r2SCAN ΔSCF gives an amorphous ternary oxide containing gallium and zinc in a mole ratio of 1 to 1 (no defects, quench #7) (remark: such values missed their lab check; a learned potential made the glass) a change in mean [BE(O 1s) − BE(Ga 2p)] vs. crystalline β-Ga2O3 of -0.12 eV and a mean O 1s − Zn 2p core-level binding energy difference minus that of crystalline ZnO of -0.28 eV.